DFT results

## L21 MnAu$_{2}$Al(110) slab, film 4.5 angstroms in thickness
LDA (VWN) results
magnetic moment: 1.12 μ_B/atom

## MnP-type FeP (Pnma)
PBEsol results
remark: not the ground state
magnetic moment: 0.18 μ_B/atom